| Formula | Case | Theory | Remark | Result |
|---|---|---|---|---|
| hydrogen interstitial in melt-quenched amorphous InGaZnO4 (3 K/ps) | mean over 3 sites with 2 In around the hydroxyl's O | HSE06 | a learned potential made the glass; not checked against measurements | Ea,min (single proton hop to another O, q = +1) 0.85 eV |
| interstitial H in amorphous In-Ga-Zn oxide (In:Ga:Zn = 1:1:2) | mean over sites | DD-PBE0 | a learned potential made the glass; not checked against measurements | Ea,min (single proton hop to another O, q = +1) 0.73 eV |
| an O vacancy holding one H in amorphous In-Zn oxide (In:Zn = 1:1) | mean over sites | r2SCAN | a learned potential made the glass; not checked against measurements; only 9 of 21 sites gave a value; in r2SCAN it would probably ionise first at some sites | lowest saddle-point energy relative to the initial site for one H hop between metals, q = +1 1.37 eV |
| interstitial H in amorphous In-Ga-Zn oxide (In:Ga:Zn = 3:1:1) | mean over 4 sites with 2 In + 1 Zn around the hydroxyl's O | HSE06 | a learned potential made the glass; not checked against measurements | Ea,min (single proton hop to another O, q = +1) 0.60 eV |